DFT results

## unsupported 6-cation-layer HfO2 (110) slab cleaved from the tetragonal P42/nmc phase, indexed on a 3.6 × 3.6 × 5.2 Å cell, with 2 HCl taken up on each face per 26 Å² cell
one-shot HSE06 on r²SCAN+rVV10 orbitals and geometries results
remark: not checked against measurements; it may have no barrier to the lower form; sensitive to the arrangement of H; only metastable; the k-mesh can miss a band edge
ionisation energy (mean of both faces): 8.72 eV
electron affinity (mean of both faces): 3.23 eV
theoretical band gap (counting any surface states): 5.5 eV

## substrate-free ZrO2 film with a thickness of 8 cation layers, cut parallel to the (011) plane of the polar Pca21 crystal, polar axis c, with 1 × (OH⁻ added on the positive face and H⁺ added on the negative face) per 38 Å² cell
HSE06 on r²SCAN+rVV10 geometries results
remark: this method missed its lab check; sensitive to the arrangement of H; the k-mesh can miss a band edge
ionisation energy (from the bulk band edge, polarization's positive face): 8.09 eV
ionisation energy (from the bulk band edge, polarization's negative face): 6.77 eV

## a free-standing (110) film of 6 cation layers cut from tetragonal (P42/nmc) Hf0.5Zr0.5O2, indexed on a 3.6 × 3.6 × 5.2 Å cell, Hf and Zr in alternate planes, with 1 HCl taken up on each face per 26 Å² cell
r²SCAN+rVV10 results
remark: the same calculation in HSE06 missed its lab check; it may have no barrier to the lower form; sensitive to the arrangement of H; only metastable; the k-mesh can miss a band edge
ionisation energy (from the bulk band edge, mean of both faces): 7.78 eV